DFT results

HSE06 predicts that an O vacancy near the interface of amorphous SiO2 on β-Ga2O3(-201) (6.1 Å into the β-Ga2O3 from interface 2, at a site bonded to 4 Ga) (remark: one site in one model; not converged with the cell's size; an unsure charge correction; this method missed its lab check) has an ε(+2/0) above the β-Ga2O3 valence band maximum of 3.05 eV, a transition level below conduction band of β-Ga2O3 (+2/0) of 1.14 eV, a (+2/0) charge transition level above the VBM of amorphous SiO2 of 3.46 eV and a trap depth below the conduction band of amorphous SiO2, +2/0 transition of 4.01 eV. TASK gives H_i near the interface between amorphous Al2O3 and β-Ga2O3(-201) (0.2 Å into the β-Ga2O3 from interface 1, bonded to 1 O at charge +1, bonded to 3 Al at charge -1) (remark: one site in one model; its depth differs with its charge; the same calculation in HSE06 missed its lab check) an ε(+1/-1) above the β-Ga2O3 valence band maximum of 3.88 eV.